Relaxed structures from a DFT study of N on P's site at the In core of the 30° Shockley partial in InP (F-43m)

They can include metastable forms and reference structures, such as a clean host or a free molecule. Learned potentials proposed many of the starting structures, and made any amorphous part.

The defect in the dipole's cell (In288NP287, charge +2), relaxed in r2SCAN:
576
Lattice="22.3452 -20.4671 0.9988 21.172 20.4671 -0.9253 0 0 16.707" pbc="T T T"
P 13.006 9.788 -0.404
In 15.432 10.636 -0.283
In 29.914 10.635 -0.343
P 15.462 13.205 -0.267
In 17.974 3.837 -0.151
P 17.898 6.39 -0.227
P 25.149 6.372 -0.185
In 20.316 7.227 -0.188
In 27.548 7.228 -0.231
P 20.286 9.783 -0.21
P 27.517 9.778 -0.25
In 22.7 10.628 -0.201
P 22.7 13.185 -0.169
In 17.89 14.043 -0.186
In 25.106 14.034 -0.2
P 22.822 2.966 -0.099
In 25.223 3.82 -0.113
P 17.956 16.605 -0.102
P 25.128 16.589 -0.121
In 20.384 17.47 -0.072
In 15.863 0.444 0.038
In 22.95 0.414 0.032
In 32.473 3.86 -0.036
P 13.525 -0.478 0.141
In 20.705 -2.984 0.174
In 13.551 -3.033 0.293
In 27.985 -3 0.26
P 30.524 -7.235 0.398
P 32.967 -3.756 0.389
In 11.178 -6.564 0.484
In 32.943 -6.346 0.495
P 11.228 -4.05 0.494
P 8.742 -7.291 0.618
In 6.347 -3.01 0.736
In 35.38 -2.872 0.827
P 6.387 -0.447 0.868
In 4.053 0.466 0.984
P 42.925 -0.436 1.076
In 40.532 0.431 1.131
P 35.52 -0.296 1.189
P 4.399 3.001 1.24
In 6.854 3.829 1.303
P 6.918 6.386 1.421
P 9.972 -0.637 1.631
In 35.635 3.832 1.557
P 35.92 6.385 1.563
In 9.357 7.199 1.618
P 11.893 2.921 1.718
In 31.146 7.312 1.72
P 31.134 9.845 1.739
In 11.794 10.663 1.666
N 33.526 3.188 1.754
In 14.304 3.825 1.846
P 14.245 6.383 1.765
P 28.77 6.389 1.844
P 16.653 9.791 1.815
In 26.313 10.629 1.846
In 28.818 3.831 1.933
P 21.53 6.377 1.909
In 16.669 7.23 1.85
In 23.939 7.224 1.905
P 23.907 9.779 1.886
In 19.075 10.632 1.876
P 19.092 13.192 1.905
P 26.306 13.183 1.875
In 21.508 14.044 1.928
P 31.359 -0.374 2.016
P 19.193 2.978 1.96
P 26.432 2.966 1.981
In 21.606 3.823 1.981
P 21.562 16.603 2.013
In 23.976 17.467 1.992
P 24.17 -0.448 2.128
In 12.243 0.41 2.144
In 19.358 0.429 2.141
In 26.558 0.414 2.111
In 21.918 -16.616 2.24
P 16.956 -0.423 2.188
P 19.5 -17.482 2.286
P 21.997 -14.061 2.33
In 24.417 -13.21 2.338
In 21.988 -6.4 2.342
P 21.926 -3.843 2.268
In 17.107 -2.976 2.301
In 24.336 -3 2.28
In 33.514 1.008 2.289
In 17.163 -13.225 2.397
P 17.183 -10.665 2.425
P 24.444 -10.65 2.371
In 19.595 -9.806 2.375
In 26.866 -9.805 2.418
P 19.577 -7.248 2.359
P 26.864 -7.24 2.389
In 14.756 -6.396 2.448
P 14.712 -3.841 2.409
P 29.258 -3.814 2.369
In 31.672 -2.904 2.404
In 29.286 -6.384 2.465
In 9.962 -3.102 2.476
P 31.726 -10.689 2.563
In 12.377 -9.804 2.57
P 12.359 -7.259 2.61
P 34.163 -7.223 2.603
In 7.537 -6.442 2.716
In 36.591 -6.383 2.802
P 7.56 -3.89 2.774
In 7.816 0.427 2.801
P 36.644 -3.809 2.874
In 39.099 -3.003 2.991
P 2.959 -0.439 3.088
In 0.572 0.436 3.135
P 39.332 -0.45 3.198
In 36.946 0.391 3.269
P 8.13 2.927 3.376
P 37.004 2.968 3.53
In 32.51 3.93 3.62
In 10.59 3.721 3.745
P 10.582 6.307 3.729
In 34.777 7.296 3.658
P 32.376 6.463 3.762
In 13 7.208 3.835
P 13.006 9.784 3.772
In 29.928 10.66 3.843
In 27.559 7.241 3.93
P 27.528 9.793 3.926
In 15.429 10.638 3.89
P 15.452 13.208 3.9
P 15.531 2.973 3.973
P 30.123 2.981 3.951
In 17.958 3.821 4.032
P 17.89 6.379 3.952
P 25.159 6.38 3.991
In 20.31 7.224 3.991
P 20.287 9.783 3.967
In 22.702 10.634 3.976
P 22.714 13.194 4.008
In 17.882 14.039 3.994
In 25.125 14.051 3.978
In 30.136 0.41 4.125
P 22.829 2.972 4.08
In 25.228 3.826 4.064
P 17.941 16.6 4.081
P 25.186 16.613 4.055
In 20.364 17.463 4.109
P 20.593 -0.434 4.22
P 27.759 -0.448 4.218
In 15.666 0.428 4.238
In 22.985 0.421 4.213
P 23.114 -17.475 4.322
In 25.541 -16.614 4.333
In 18.249 -16.62 4.355
P 25.622 -14.057 4.43
In 20.787 -13.208 4.421
P 23.209 -7.243 4.437
In 18.382 -6.389 4.449
P 18.323 -3.836 4.382
P 25.571 -3.846 4.384
In 20.724 -2.986 4.352
In 27.985 -2.995 4.428
P 13.225 -0.432 4.369
P 18.373 -14.065 4.467
In 28.049 -13.214 4.499
P 20.807 -10.65 4.459
P 28.087 -10.649 4.517
In 16.008 -9.789 4.523
In 23.224 -9.801 4.455
P 15.979 -7.241 4.517
In 25.628 -6.404 4.465
P 32.988 -3.733 4.54
In 13.478 -2.982 4.475
P 13.606 -10.639 4.623
In 30.515 -9.804 4.63
P 30.531 -7.226 4.569
In 11.115 -6.352 4.672
In 32.946 -6.324 4.657
P 11.059 -3.763 4.688
P 8.736 -7.258 4.8
In 6.433 -3.004 4.905
In 35.448 -2.982 4.988
P 6.724 -0.443 4.994
In 4.278 0.425 5.129
In 33.602 0.735 5.117
P 42.871 -0.442 5.267
In 40.491 0.436 5.322
P 35.809 -0.468 5.399
P 4.433 2.98 5.405
In 6.875 3.812 5.461
P 6.927 6.376 5.583
In 35.963 3.928 5.677
P 35.986 6.468 5.733
P 33.568 3.174 5.839
In 9.36 7.199 5.786
In 11.791 10.664 5.838
P 11.841 2.887 5.926
P 14.231 6.36 5.946
In 31.164 7.258 5.88
P 31.145 9.806 5.905
In 14.276 3.795 6.036
In 28.874 3.837 6.024
P 28.776 6.388 6.008
In 16.658 7.219 6.026
P 16.647 9.784 5.989
In 26.312 10.622 6.022
P 19.198 2.98 6.134
P 26.473 2.975 6.142
P 21.532 6.378 6.085
In 23.942 7.224 6.077
P 23.906 9.778 6.062
In 19.071 10.627 6.052
P 19.091 13.189 6.08
P 26.3 13.175 6.059
In 21.508 14.043 6.101
P 31.513 -0.36 6.205
In 21.609 3.825 6.156
P 21.566 16.604 6.181
In 23.98 17.477 6.153
P 16.974 -0.432 6.286
P 24.186 -0.438 6.322
In 19.369 0.43 6.278
In 26.576 0.424 6.298
P 19.471 -17.473 6.431
In 21.896 -16.613 6.406
P 21.991 -14.057 6.503
In 24.409 -13.2 6.514
P 24.443 -10.642 6.546
P 19.588 -7.227 6.543
In 22 -6.387 6.522
P 14.713 -3.852 6.534
P 21.936 -3.831 6.454
P 29.27 -3.814 6.534
In 17.105 -2.984 6.457
In 24.348 -2.991 6.459
In 17.215 -13.168 6.57
P 17.21 -10.62 6.609
In 19.619 -9.781 6.555
In 26.866 -9.8 6.596
P 26.868 -7.236 6.563
In 14.761 -6.405 6.604
In 29.291 -6.384 6.636
In 31.684 -2.903 6.558
In 12.104 0.403 6.565
P 31.725 -10.69 6.735
In 12.377 -9.813 6.702
P 12.362 -7.27 6.698
P 34.159 -7.223 6.772
In 7.531 -6.456 6.911
In 9.926 -3.101 6.917
In 36.597 -6.422 6.994
P 7.528 -3.909 6.998
P 36.658 -3.857 7.08
In 39.098 -3.007 7.18
P 2.984 -0.427 7.184
In 7.674 0.442 7.228
In 0.588 0.438 7.266
P 39.332 -0.452 7.42
In 36.973 0.467 7.467
P 8.082 2.962 7.578
P 9.929 -0.628 7.741
P 37.113 3.009 7.741
In 34.78 7.315 7.829
In 10.556 3.74 7.942
In 32.371 3.959 7.944
P 10.571 6.32 7.907
P 13.004 9.787 7.946
P 32.372 6.488 7.983
In 12.994 7.211 8.011
In 29.925 10.616 8.013
P 15.561 2.978 8.146
P 17.897 6.393 8.128
In 27.56 7.222 8.104
P 20.286 9.784 8.145
P 27.523 9.772 8.101
In 15.433 10.626 8.073
P 15.463 13.193 8.091
In 30.209 0.466 8.247
P 30.033 3.009 8.159
In 17.975 3.841 8.205
In 25.241 3.821 8.222
P 25.158 6.373 8.166
In 20.317 7.229 8.167
In 22.7 10.628 8.154
P 22.699 13.185 8.186
In 17.889 14.038 8.172
In 25.106 14.033 8.156
P 25.127 16.588 8.234
P 22.835 2.971 8.252
P 17.957 16.601 8.262
In 20.386 17.468 8.287
P 20.554 -0.425 8.4
P 27.835 -0.439 8.382
In 15.861 0.445 8.391
In 22.959 0.419 8.39
P 23.112 -17.473 8.482
In 25.544 -16.617 8.49
In 20.71 -2.977 8.527
P 13.523 -0.478 8.495
In 18.347 -16.603 8.563
P 25.622 -14.06 8.595
P 18.398 -14.049 8.644
In 20.808 -13.195 8.604
P 20.822 -10.639 8.638
In 23.237 -9.793 8.635
P 23.221 -7.235 8.614
In 18.371 -6.378 8.628
In 25.639 -6.395 8.64
P 18.303 -3.823 8.561
P 25.589 -3.835 8.56
In 13.55 -3.033 8.647
In 28.007 -2.993 8.594
In 28.054 -13.228 8.666
P 28.086 -10.66 8.691
In 15.995 -9.776 8.701
P 15.962 -7.224 8.699
P 30.525 -7.235 8.745
P 32.965 -3.753 8.715
P 13.583 -10.607 8.799
In 30.513 -9.815 8.805
In 11.179 -6.566 8.839
In 32.943 -6.349 8.834
P 11.228 -4.051 8.848
P 8.746 -7.306 8.973
In 6.346 -3.012 9.093
In 35.414 -3.019 9.153
P 6.385 -0.448 9.224
In 4.051 0.466 9.341
P 42.934 -0.438 9.447
P 35.715 -0.453 9.522
In 40.544 0.433 9.508
P 4.39 3.002 9.593
In 6.848 3.829 9.656
In 35.983 3.937 9.841
P 6.914 6.386 9.773
In 33.554 0.68 9.944
P 35.981 6.468 9.903
P 9.971 -0.638 9.985
In 9.354 7.197 9.971
In 11.791 10.657 10.017
P 11.891 2.921 10.072
P 33.564 3.161 10.084
P 14.244 6.383 10.118
In 31.157 7.28 10.09
P 31.144 9.82 10.102
In 14.303 3.825 10.2
In 28.817 3.85 10.245
P 28.772 6.396 10.198
In 16.668 7.23 10.207
P 16.651 9.791 10.175
P 23.911 9.777 10.239
In 19.074 10.631 10.232
In 26.32 10.622 10.199
P 26.31 13.177 10.228
P 19.201 2.982 10.313
P 26.441 2.968 10.329
In 21.617 3.825 10.333
P 21.534 6.378 10.262
In 23.945 7.222 10.255
P 19.09 13.191 10.264
In 21.507 14.042 10.284
In 23.975 17.467 10.348
P 31.389 -0.436 10.435
P 21.562 16.602 10.372
P 16.954 -0.421 10.54
P 24.202 -0.439 10.478
In 12.242 0.409 10.498
In 19.355 0.432 10.491
In 26.599 0.418 10.451
P 19.521 -17.478 10.642
In 21.937 -16.614 10.596
P 21.938 -3.831 10.62
In 24.349 -2.991 10.63
P 22.002 -14.057 10.685
In 17.221 -13.171 10.742
In 24.421 -13.208 10.692
P 24.446 -10.648 10.725
In 19.618 -9.781 10.727
P 19.589 -7.228 10.711
P 26.862 -7.243 10.742
In 22.001 -6.386 10.694
P 29.253 -3.831 10.718
In 17.107 -2.974 10.654
P 17.208 -10.624 10.777
In 26.867 -9.807 10.772
In 14.756 -6.396 10.801
In 29.285 -6.402 10.816
P 14.713 -3.842 10.762
In 9.962 -3.104 10.83
In 31.681 -2.995 10.768
P 31.722 -10.692 10.916
In 12.381 -9.811 10.923
P 12.361 -7.265 10.964
P 34.158 -7.228 10.952
In 7.542 -6.453 11.071
P 7.562 -3.899 11.128
In 36.593 -6.417 11.17
In 7.818 0.429 11.154
P 36.644 -3.844 11.252
In 39.092 -3.011 11.35
P 2.961 -0.44 11.448
In 0.575 0.438 11.502
P 39.292 -0.447 11.569
In 36.939 0.483 11.64
P 8.128 2.928 11.728
P 37.096 3.021 11.925
In 34.79 7.275 12.022
In 10.589 3.722 12.098
P 10.581 6.307 12.082
P 13.004 9.785 12.126
In 32.346 3.933 12.242
P 32.376 6.458 12.173
In 12.999 7.208 12.189
In 29.937 10.641 12.206
P 15.532 2.973 12.325
P 17.891 6.378 12.306
P 25.162 6.378 12.346
In 20.311 7.223 12.343
In 27.561 7.237 12.293
P 20.289 9.781 12.321
P 27.532 9.788 12.283
In 15.427 10.638 12.254
In 22.703 10.631 12.328
P 15.449 13.209 12.277
In 25.127 14.048 12.329
P 22.842 2.974 12.433
P 30.008 2.996 12.357
In 17.96 3.82 12.383
In 25.245 3.827 12.423
P 22.716 13.191 12.36
In 17.88 14.04 12.351
P 17.934 16.603 12.442
P 25.189 16.61 12.408
In 30.146 0.46 12.507
In 20.361 17.464 12.466
P 27.789 -0.455 12.569
P 20.593 -0.433 12.566
In 15.665 0.427 12.592
In 22.985 0.422 12.552
P 23.11 -17.473 12.69
In 18.344 -16.601 12.745
In 25.539 -16.615 12.693
P 18.323 -3.836 12.735
P 25.574 -3.843 12.738
In 20.725 -2.985 12.703
P 13.224 -0.434 12.723
P 25.619 -14.059 12.786
P 18.389 -14.047 12.825
In 20.803 -13.196 12.78
P 20.815 -10.64 12.814
In 23.231 -9.796 12.81
P 23.212 -7.238 12.791
In 18.381 -6.389 12.803
In 25.63 -6.403 12.819
In 13.477 -2.984 12.829
In 27.992 -3.008 12.782
In 28.047 -13.217 12.854
P 28.084 -10.654 12.872
In 16.006 -9.792 12.878
P 15.978 -7.243 12.872
P 30.523 -7.237 12.927
P 32.969 -3.767 12.917
P 13.605 -10.656 12.977
In 30.512 -9.815 12.985
In 11.116 -6.357 13.026
In 32.944 -6.362 13.02
P 11.059 -3.768 13.041
P 8.741 -7.273 13.156
In 6.435 -3.005 13.256
In 35.418 -3.006 13.342
P 6.729 -0.444 13.347
In 4.285 0.425 13.484
P 42.852 -0.44 13.624
P 35.694 -0.44 13.707
In 40.47 0.443 13.688
P 4.436 2.98 13.761
In 6.878 3.813 13.815
P 6.928 6.376 13.938
In 35.972 3.919 14.056
P 35.971 6.456 14.108
In 9.361 7.199 14.141
In 11.793 10.662 14.196
In 33.542 0.674 14.259
P 11.842 2.888 14.278
P 14.231 6.36 14.299
In 31.168 7.241 14.295
P 16.649 9.782 14.346
P 31.146 9.792 14.28
P 33.557 3.156 14.379
In 14.276 3.795 14.388
P 21.532 6.376 14.437
P 28.769 6.394 14.382
In 16.658 7.218 14.38
In 23.94 7.222 14.431
P 23.905 9.776 14.415
In 19.072 10.626 14.405
In 26.311 10.621 14.375
P 19.093 13.188 14.433
P 26.301 13.174 14.411
P 19.199 2.977 14.485
P 26.464 2.973 14.522
In 21.61 3.822 14.506
In 28.856 3.852 14.482
In 21.51 14.042 14.452
P 21.569 16.603 14.533
In 23.982 17.476 14.503
P 16.974 -0.435 14.638
P 31.361 -0.448 14.629
In 19.368 0.427 14.627
In 26.554 0.42 14.636
P 24.168 -0.444 14.661
P 19.473 -17.473 14.845
In 21.9 -16.613 14.786
P 21.932 -3.836 14.806
In 17.104 -2.986 14.81
In 24.343 -2.996 14.813
P 21.988 -14.058 14.865
In 17.207 -13.177 14.928
In 24.408 -13.204 14.872
P 24.438 -10.646 14.903
In 19.613 -9.787 14.909
P 19.583 -7.233 14.897
P 26.857 -7.246 14.921
In 21.996 -6.392 14.876
P 14.712 -3.856 14.888
P 29.24 -3.837 14.901
In 12.105 0.404 14.918
P 17.202 -10.628 14.964
In 26.862 -9.809 14.953
In 14.76 -6.41 14.959
In 29.279 -6.406 14.998
In 31.666 -3.002 14.962
P 31.726 -10.69 15.092
In 12.376 -9.823 15.057
P 12.361 -7.278 15.052
P 34.159 -7.225 15.138
In 7.53 -6.454 15.259
P 7.529 -3.908 15.348
In 9.927 -3.101 15.27
In 36.585 -6.386 15.359
P 36.621 -3.809 15.462
In 39.076 -3.002 15.534
P 2.986 -0.428 15.534
In 0.59 0.437 15.614
In 7.679 0.444 15.58
P 39.263 -0.44 15.762
In 36.899 0.479 15.884
P 8.087 2.963 15.931
P 9.931 -0.628 16.094
P 37.009 3.019 16.175
In 34.757 7.304 16.214
In 10.559 3.742 16.295
P 10.574 6.321 16.261
P 32.378 6.407 16.379
In 12.996 7.212 16.366
P 15.561 2.977 16.499
P 30.076 2.995 16.573
P 27.745 -0.455 16.73
In 30.1 0.45 16.689
P 23.122 -17.476 16.849
In 25.551 -16.617 16.848
P 20.546 -0.431 16.751
P 18.298 -3.831 16.914
P 25.571 -3.847 16.916
In 18.269 -16.609 16.954
P 18.375 -14.058 17.006
P 25.624 -14.06 16.951
In 20.79 -13.206 16.962
In 28.055 -13.228 17.021
P 28.087 -10.661 17.047
P 20.81 -10.65 16.993
In 23.225 -9.802 16.991
P 23.21 -7.245 16.969
In 18.365 -6.386 16.983
In 25.627 -6.405 16.999
In 15.988 -9.788 17.06
P 15.957 -7.235 17.054
P 13.575 -10.618 17.157
In 30.513 -9.814 17.162
